First-principles data

When La2MgPd3Si4 (P-4m2) is calculated with r²SCAN, the plasma frequency is 4.43 eV, the rms Fermi velocity ⟨v_F²⟩^(1/2) is 6.45 ×10⁵ m/s, the ρ0λ product is 16.5 ×10⁻¹⁶ Ω m², the minimum unscreened plasma frequency is 2.74 eV, the maximum plasma energy ħω_p is 5.07 eV and the ρλ along the most favorable axis is 12.8 ×10⁻¹⁶ Ω m².

We ran r²SCAN on tetragonal NbVW6 (P4/mmm) and found that its plasma frequency is 6.80 eV, its rms Fermi velocity ⟨v_F²⟩^(1/2) is 8.50 ×10⁵ m/s, its ρ0λ product is 9.80 ×10⁻¹⁶ Ω m², its minimum unscreened plasma frequency is 6.76 eV, its maximum plasma energy ħω_p is 6.89 eV and its ρλ along the most favorable axis is 9.57 ×10⁻¹⁶ Ω m².

We ran r²SCAN on VGa2Al (I-4m2) and found that its plasma frequency is 1.44 eV, its rms Fermi velocity ⟨v_F²⟩^(1/2) is 2.64 ×10⁵ m/s, its ρ0λ product is 75.2 ×10⁻¹⁶ Ω m², its minimum unscreened plasma frequency is 1.30 eV, its maximum plasma energy ħω_p is 1.50 eV and its ρλ along the most favorable axis is 73.4 ×10⁻¹⁶ Ω m².

When tetragonal FeNi15Cu4 (P4/mmm) is calculated with r²SCAN, the plasma frequency is 5.41 eV, the rms Fermi velocity ⟨v_F²⟩^(1/2) is 4.10 ×10⁵ m/s, the ρ0λ product is 9.34 ×10⁻¹⁶ Ω m², the minimum unscreened plasma frequency is 5.38 eV, the maximum plasma energy ħω_p is 5.42 eV and the ρλ along the most favorable axis is 8.96 ×10⁻¹⁶ Ω m².

When PdCu3Zn4 (P4/mmm) is calculated with r²SCAN, the plasma frequency is 8.59 eV, the rms Fermi velocity ⟨v_F²⟩^(1/2) is 11.6 ×10⁵ m/s, the ρ0λ product is 7.87 ×10⁻¹⁶ Ω m², the minimum unscreened plasma frequency is 8.36 eV, the maximum plasma energy ħω_p is 8.70 eV and the ρλ along the most favorable axis is 7.65 ×10⁻¹⁶ Ω m².

We ran r²SCAN on Ni12CuSb3 (P4/mmm) and found that its plasma frequency is 2.24 eV, its rms Fermi velocity ⟨v_F²⟩^(1/2) is 2.59 ×10⁵ m/s, its ρ0λ product is 27.9 ×10⁻¹⁶ Ω m², its minimum unscreened plasma frequency is 1.77 eV, its maximum plasma energy ħω_p is 2.44 eV and its ρλ along the most favorable axis is 22.8 ×10⁻¹⁶ Ω m².

When Sc3RhCu (Cmcm) is calculated with r²SCAN, the plasma frequency is 3.66 eV, the rms Fermi velocity ⟨v_F²⟩^(1/2) is 3.69 ×10⁵ m/s, the ρ0λ product is 14.4 ×10⁻¹⁶ Ω m², the minimum unscreened plasma frequency is 3.18 eV, the maximum plasma energy ħω_p is 4.01 eV and the ρλ along the most favorable axis is 12.4 ×10⁻¹⁶ Ω m².

We ran r2SCAN+rVV10 on tetragonal Sr8Bi5Te (I-4) and found that its plasma frequency is 1.43 eV, its rms Fermi velocity ⟨v_F²⟩^(1/2) is 2.37 ×10⁵ m/s and its ρ0λ product is 61.6 ×10⁻¹⁶ Ω m².

We ran r²SCAN on orthorhombic CrFe2Ir3 (Cmmm) and found that its plasma frequency is 2.98 eV, its rms Fermi velocity ⟨v_F²⟩^(1/2) is 2.90 ×10⁵ m/s, its ρ0λ product is 17.5 ×10⁻¹⁶ Ω m², its minimum unscreened plasma frequency is 2.50 eV, its maximum plasma energy ħω_p is 3.33 eV and its ρλ along the most favorable axis is 14.2 ×10⁻¹⁶ Ω m².

When rhombohedral Mn3N2 (R-3c) is calculated with r²SCAN, the plasma frequency is 1.99 eV, the rms Fermi velocity ⟨v_F²⟩^(1/2) is 2.41 ×10⁵ m/s, the ρ0λ product is 33.7 ×10⁻¹⁶ Ω m², the minimum unscreened plasma frequency is 1.84 eV, the maximum plasma energy ħω_p is 2.26 eV and the ρλ along the most favorable axis is 26.3 ×10⁻¹⁶ Ω m².

When tetragonal Hf2TaAu (P4/mmm) is calculated with r²SCAN, the plasma frequency is 4.90 eV, the rms Fermi velocity ⟨v_F²⟩^(1/2) is 4.75 ×10⁵ m/s, the ρ0λ product is 10.4 ×10⁻¹⁶ Ω m², the minimum unscreened plasma frequency is 3.59 eV, the maximum plasma energy ħω_p is 5.44 eV and the ρλ along the most favorable axis is 8.89 ×10⁻¹⁶ Ω m².

When YCu2GaGe (P4/nmm) is calculated with r²SCAN, the plasma frequency is 5.44 eV, the rms Fermi velocity ⟨v_F²⟩^(1/2) is 7.87 ×10⁵ m/s, the ρ0λ product is 13.8 ×10⁻¹⁶ Ω m², the minimum unscreened plasma frequency is 5.09 eV, the maximum plasma energy ħω_p is 5.60 eV and the ρλ along the most favorable axis is 12.7 ×10⁻¹⁶ Ω m².

When RaYbAgS3 (C2/m) is calculated with r²SCAN, the plasma frequency is 0.82 eV, the rms Fermi velocity ⟨v_F²⟩^(1/2) is 0.87 ×10⁵ m/s, the ρ0λ product is 75.9 ×10⁻¹⁶ Ω m², the minimum unscreened plasma frequency is 0.67 eV, the maximum plasma energy ħω_p is 0.91 eV and the ρλ along the most favorable axis is 60.3 ×10⁻¹⁶ Ω m².

When orthorhombic LaNi12B6 (Cmc21) is calculated with r²SCAN, the plasma frequency is 2.31 eV, the rms Fermi velocity ⟨v_F²⟩^(1/2) is 2.19 ×10⁵ m/s, the ρ0λ product is 22.1 ×10⁻¹⁶ Ω m², the minimum unscreened plasma frequency is 1.49 eV, the maximum plasma energy ħω_p is 2.98 eV and the ρλ along the most favorable axis is 14.8 ×10⁻¹⁶ Ω m².

We ran r²SCAN on tetragonal SrTiPd2 (P4/mmm) and found that its plasma frequency is 3.82 eV, its rms Fermi velocity ⟨v_F²⟩^(1/2) is 3.92 ×10⁵ m/s, its ρ0λ product is 14.5 ×10⁻¹⁶ Ω m², its minimum unscreened plasma frequency is 2.57 eV, its maximum plasma energy ħω_p is 4.31 eV and its ρλ along the most favorable axis is 12.4 ×10⁻¹⁶ Ω m².

We ran r²SCAN on TaNbSi4 (C2/m) and found that its plasma frequency is 5.55 eV, its rms Fermi velocity ⟨v_F²⟩^(1/2) is 8.03 ×10⁵ m/s, its ρ0λ product is 13.3 ×10⁻¹⁶ Ω m², its minimum unscreened plasma frequency is 4.74 eV, its maximum plasma energy ħω_p is 5.93 eV and its ρλ along the most favorable axis is 11.8 ×10⁻¹⁶ Ω m².

When monoclinic ScMgAg4 (C2/m) is calculated with r²SCAN, the plasma frequency is 5.24 eV, the rms Fermi velocity ⟨v_F²⟩^(1/2) is 6.49 ×10⁵ m/s, the ρ0λ product is 12.2 ×10⁻¹⁶ Ω m², the minimum unscreened plasma frequency is 5.00 eV, the maximum plasma energy ħω_p is 5.67 eV and the ρλ along the most favorable axis is 10.8 ×10⁻¹⁶ Ω m².

When orthorhombic Y2NiPt (Pmc21) is calculated with r²SCAN, the plasma frequency is 3.60 eV, the rms Fermi velocity ⟨v_F²⟩^(1/2) is 3.93 ×10⁵ m/s, the ρ0λ product is 15.9 ×10⁻¹⁶ Ω m², the minimum unscreened plasma frequency is 2.77 eV, the maximum plasma energy ħω_p is 4.00 eV and the ρλ along the most favorable axis is 13.4 ×10⁻¹⁶ Ω m².

When AlB2-type TaB2 (P6/mmm) is calculated with r²SCAN, the plasma frequency is 9.45 eV, the rms Fermi velocity ⟨v_F²⟩^(1/2) is 9.96 ×10⁵ m/s, the ρ0λ product is 5.75 ×10⁻¹⁶ Ω m², the minimum unscreened plasma frequency is 9.35 eV, the maximum plasma energy ħω_p is 9.64 eV and the ρλ along the most favorable axis is 5.56 ×10⁻¹⁶ Ω m².

We ran r²SCAN on tetragonal Ba2AgIn3Ga4 (P-4m2) and found that its plasma frequency is 3.93 eV, its rms Fermi velocity ⟨v_F²⟩^(1/2) is 6.56 ×10⁵ m/s, its ρ0λ product is 22.2 ×10⁻¹⁶ Ω m², its minimum unscreened plasma frequency is 3.02 eV, its maximum plasma energy ħω_p is 4.32 eV and its ρλ along the most favorable axis is 18.2 ×10⁻¹⁶ Ω m².

We ran r²SCAN on rhombohedral V2MoCr (R-3m) and found that its plasma frequency is 5.13 eV, its rms Fermi velocity ⟨v_F²⟩^(1/2) is 4.19 ×10⁵ m/s, its ρ0λ product is 8.28 ×10⁻¹⁶ Ω m², its minimum unscreened plasma frequency is 4.74 eV, its maximum plasma energy ħω_p is 5.32 eV and its ρλ along the most favorable axis is 7.60 ×10⁻¹⁶ Ω m².

When PdCuAu14 (P4/mmm) is calculated with r²SCAN, the plasma frequency is 7.20 eV, the rms Fermi velocity ⟨v_F²⟩^(1/2) is 11.1 ×10⁵ m/s, the ρ0λ product is 11.2 ×10⁻¹⁶ Ω m², the minimum unscreened plasma frequency is 7.19 eV, the maximum plasma energy ħω_p is 7.23 eV and the ρλ along the most favorable axis is 11.0 ×10⁻¹⁶ Ω m².

We ran r²SCAN on Co2NiGa4 (I4/mmm) and found that its plasma frequency is 4.20 eV, its rms Fermi velocity ⟨v_F²⟩^(1/2) is 4.50 ×10⁵ m/s, its ρ0λ product is 13.7 ×10⁻¹⁶ Ω m², its minimum unscreened plasma frequency is 4.14 eV, its maximum plasma energy ħω_p is 4.23 eV and its ρλ along the most favorable axis is 13.1 ×10⁻¹⁶ Ω m².

When Sc4NiRh2Pd (R-3m) is calculated with r²SCAN, the plasma frequency is 5.50 eV, the rms Fermi velocity ⟨v_F²⟩^(1/2) is 5.80 ×10⁵ m/s and the ρ0λ product is 9.84 ×10⁻¹⁶ Ω m².